According to r2SCAN meta-GGA, cubic Ca$_6$Ge$_2$ON (Fm$\bar{3}$m) has a magnetization M of 0.0 μB per atom.
At the r2SCAN meta-GGA level, tetragonal La$_2$Ni$_4$Ga$_3$Al (P$\bar{4}$m2) shows a ħω_p (intraband, unscreened) of 4.07 eV, a minimum Drude plasma frequency over polarization directions of 2.81 eV, a lowest plasmon energy ħω_pl of 13.50 eV, a plasmonic quality factor −ε$_1$/ε$_2$ at 633 nm of 0.42, a solar energy absorption of an opaque layer of 37 % and a luminous transmittance T$_{lum}$ for a 10 nm thin film of 30 %.
According to r2SCAN meta-GGA, monoclinic IrCu$_3$Zn (P2$_1$/m) has a CIELAB lightness of 81, an a* value of 0.00, a CIELAB b* of 1 and a CIE 1976 a,b chroma of 1.
At the r2SCAN+rVV10 level, orthorhombic C$_{10}$H$_{10}$AgBF$_4$N$_4$S (P2$_1$2$_1$2) shows a N 2p orbital occupancy per atom of 3.6, a centroid of the occupied N 2p PDOS (E$_{VBM}$ = 0) of -4.62 eV, a H 1s orbital occupancy per atom of 0.7, a centroid of the occupied H 1s PDOS (E$_{VBM}$ = 0) of -6.08 eV, a S 3p orbital occupancy per atom of 3.9 and a centroid of the occupied S 3p PDOS (E$_{VBM}$ = 0) of -2.17 eV.
At the HSE06 hybrid DFT level, trigonal NiRh$_2$O$_6$ (P$\bar{3}$1m) shows a computed band gap in one spin channel of 3.92 eV.
According to r2SCAN meta-GGA, rhombohedral Zr$_2$Au$_2$Zn$_{15}$ (R$\bar{3}$m) has an ε″ (interband, 0.5 eV) of 83, an ε″ (interband, 0.75 eV) of 63, an ε″ (interband, 1 eV) of 35, an ε″ (interband, 1.25 eV) of 28, an ε″ (interband, 1.5 eV) of 24 and an ε″ (interband, 2 eV) of 18.
At the r2SCAN meta-GGA level, rhombohedral Sc$_4$Pt$_2$CuAu (R$\bar{3}$m) shows a Fermi-level density of states g(E$_F$) in the presence of SOC of 0.58 per eV per atom.
According to r2SCAN meta-GGA, rhombohedral Ba$_2$Pt$_6$InAl (R$\bar{3}$m) has a ħω_p (intraband, unscreened) of 2.19 eV, a minimum Drude plasma frequency over polarization directions of 1.04 eV, a lowest plasmon energy ħω_pl of 22.34 eV, a plasmonic quality factor −ε$_1$/ε$_2$ at 633 nm of 0.10, a solar energy absorption of an opaque layer of 44 % and a luminous transmittance T$_{lum}$ for a 10 nm thin film of 28 %.
At the r2SCAN+rVV10 level, monoclinic Na$_2$CeMgTe$_4$ (P2/m) shows a m$_e$* of 46.00 m0.
According to r2SCAN meta-GGA, orthorhombic La$_{12}$Cu$_5$Sn (Immm) has a plasma frequency of 1.83 eV, a v$_F$,rms of 2.02 ×10⁵ m/s, a ρ·λ of 32.3 ×10⁻¹⁶ Ω m², a plasma frequency along the direction where it is lowest of 1.77 eV, a largest intraband plasma frequency of 1.91 eV and a product of resistivity and electron mean free path along the most favourable axis of 31.3 ×10⁻¹⁶ Ω m².
At the r2SCAN meta-GGA level, MnNiRuGe (F-43m) shows a N(E$_F$) of 0.27 per eV per atom.
According to r2SCAN meta-GGA, tetragonal Fe$_2$AgAl$_3$ (P4/mmm) has a Fe–Al nearest-neighbor distance of 2.45 angstrom and an Ag–Al nearest-neighbor distance of 2.81 angstrom.
At the r2SCAN meta-GGA level, monoclinic Na$_2$CeNpS$_4$ (P2/m) shows a S 3p orbital occupancy per atom of 4.8 and a centroid of the occupied S 3p PDOS (E$_{VBM}$ = 0) of -3.28 eV.
According to r2SCAN meta-GGA, tetragonal Ta$_4$Mo$_5$ (I4/mmm) has a Fermi-level density of states g(E$_F$) in the presence of SOC of 0.52 per eV per atom.
According to r2SCAN meta-GGA, monoclinic Y$_3$NiPt$_2$ (P2$_1$/m) has an avg. Bader vol. (Y) of 15.7 Å^3, an avg. Bader vol. (Ni) of 22.6 Å^3 and an avg. Bader vol. (Pt) of 29.6 Å^3.
At the r2SCAN meta-GGA level, CaSc2In3 (P4/mmm) shows a ħω_p (intraband, unscreened) of 3.34 eV, a minimum Drude plasma frequency over polarization directions of 2.40 eV, a lowest plasmon energy ħω_pl of 12.15 eV, a solar energy absorption of an opaque layer of 42 %, a luminous transmittance T$_{lum}$ for a 10 nm thin film of 22 % and a hyperbolic window width of 0.00 eV.